{"formula": "LiInF4", "sg": "Pbcn", "xc": "DFT-r2SCAN", "second-order elastic constant C11 [GPa]": 125, "second-order elastic constant C12 [GPa]": 56.0, "second-order elastic constant C13 [GPa]": 63.3, "second-order elastic constant C22 [GPa]": 104, "second-order elastic constant C23 [GPa]": 40.8, "second-order elastic constant C33 [GPa]": 121}
{"formula": "orthorhombic perovskite sodium metatantalate", "sg": "Pnma", "xc": "DFT-r2SCAN", "average electron effective mass [m0]": 0.55}
{"formula": "NaLa4Se5", "sg": "I4/m", "xc": "r2SCAN+rVV10", "reflectance (λ = 450 nm) [%]": 11, "reflectance (λ = 550 nm) [%]": 17, "reflectance (λ = 633 nm) [%]": 11, "reflectance (λ = 650 nm) [%]": 10}
{"formula": "KFe(SeO4)2", "sg": "C2/m", "xc": "r2SCAN+U", "dNN(Se–O) [Å]": 1.61, "dNN(Fe–O) [Å]": 1.97, "dNN(K–O) [Å]": 2.82}
{"formula": "Ba2OF2", "sg": "Ibam", "xc": "DFT-r2SCAN", "average electron effective mass [m0]": 0.59}
{"formula": "MgCu6Ga6", "sg": "Immm", "xc": "DFT-r2SCAN", "imaginary part of the interband dielectric function at 3 eV": 13, "imaginary part of the interband dielectric function at 5 eV": 5.9}
{"formula": "AcSc(BO3)2", "sg": "R-3", "xc": "DFT-r2SCAN", "hole effective mass in the ab plane [m0]": 3.7, "hole effective mass along the c axis [m0]": 17}
{"formula": "W5Mo6Cr", "sg": "Immm", "xc": "DFT-r2SCAN", "density of states at the Fermi energy [per eV per atom]": 0.53}
{"formula": "NiPO4", "sg": "Pna21", "xc": "r2SCAN+U shifted to the HSE06 gap", "threshold energy for direct absorption of 1 per micrometer [eV]": 3.04, "computed excess of the optical onset over the energy gap [eV]": 0.03, "threshold energy for direct absorption of 10 per micrometer [eV]": 3.16, "absorption coefficient at 589 nm from direct transitions [per μm]": 0.00, "theoretical maximum power conversion efficiency of a 0.5 μm thick solar cell from direct absorption [%]": 4.1}
{"formula": "C7H8BrCuNO", "sg": "P-1", "xc": "r2SCAN+rVV10", "modulus of rigidity [GPa]": 6.2, "Young's modulus [GPa]": 16.3, "transverse contraction ratio": 0.31, "ρ [g cm⁻³]": 2.28, "bulk modulus [GPa]": 13.3, "universal anisotropy index (5G_V/GR + KV/KR − 6)": 3.1}
{"formula": "Ti4Ta2Mo", "sg": "P-1", "xc": "DFT-r2SCAN", "bulk modulus B0 [GPa]": 147}
{"formula": "ScNiAu2", "sg": "I-4m2", "xc": "DFT-r2SCAN", "reflectance (λ = 450 nm) [%]": 51, "reflectance (λ = 550 nm) [%]": 56, "reflectance (λ = 633 nm) [%]": 57, "reflectance (λ = 650 nm) [%]": 57}
{"formula": "Cs2ThCl4F2", "sg": "C2/m", "xc": "r2SCAN+rVV10", "ΔHf [eV atom⁻¹]": -2.99}
{"formula": "C13H21ClO4", "sg": "P-1", "xc": "r2SCAN+rVV10", "ΔHf [eV atom⁻¹]": -0.34}
{"formula": "HfMn2Ga4", "sg": "I4/mmm", "xc": "r2SCAN with spin–orbit coupling", "anisotropy constant K [MJ/m³]": 1.56, "E_MAE [meV per magnetic atom]": 0.52}
{"formula": "Gd2MgO2Se2", "sg": "P42/nmc", "xc": "DFT-r2SCAN", "effective mass of electrons in the (001) plane [m0]": 1.5, "effective electron mass in the c direction [m0]": 1.3}